Calculated properties

crystal & case & method & remark & result \\
\hline
(111) face of bare rhodium & ordered monolayer of the thiol C11H22S (R-SH → RS* + ½ H2, R = undec-10-enyl), 5.36 molecules per square nanometre, with 1 in the computational cell & rev-vdW-DF2 & - & number of gauche dihedrals in the tail chains 0 per cell; average number of bonds anchoring the adsorbate to the surface 3 per molecule; average length of the bonds between the molecule's sulfur and surface rhodium 2.45 Å \\
bare (001) surface of the monoclinic polymorph of ZrO2 & ordered monolayer of the alcohol C18H38O (R-OH → RO* + H*, R = octadecyl, H* on a surface anion), 3.73 molecules per square nanometre, with 1 in the computational cell & rev-vdW-DF2 & - & number of gauche dihedrals in the tail chains 0 per cell; average number of bonds anchoring the adsorbate to the surface 2 per molecule; average length of the bonds between the molecule's oxygen and surface zirconium 2.17 Å \\
(110) face of bare copper & ordered monolayer of the thiol C4H10S (R-SH → RS* + ½ H2, R = butyl), 3.72 molecules per square nanometre, with 1 in the computational cell & rev-vdW-DF2 & without the metal adatoms that real thiolates bind & number of gauche dihedrals in the tail chains 0 per cell; average number of bonds anchoring the adsorbate to the surface 2 per molecule; average length of the bonds between the molecule's sulfur and surface copper 2.29 Å \\
(111) face of bare nickel & ordered monolayer of the phosphonic acid C18H39O3P (R-PO(OH)2 → RPO3* + H2, R = octadecyl), 3.85 molecules per square nanometre, with 1 in the computational cell & rev-vdW-DF2 & - & number of gauche dihedrals in the tail chains 0 per cell; average number of bonds anchoring the adsorbate to the surface 3 per molecule; average length of the bonds between the molecule's oxygen and surface nickel 1.90 Å \\
(111) face of bare iridium & ordered monolayer of the phosphonic acid C11H25O4P (R-PO(OH)2 → RPO3H* + ½ H2, R = 11-hydroxyundecyl), 4.49 molecules per square nanometre, with 2 in the computational cell & rev-vdW-DF2 & - & number of gauche dihedrals in the tail chains 0 per cell; average number of bonds anchoring the adsorbate to the surface 2 per molecule; average length of the bonds between the molecule's oxygen and surface iridium 2.16 Å \\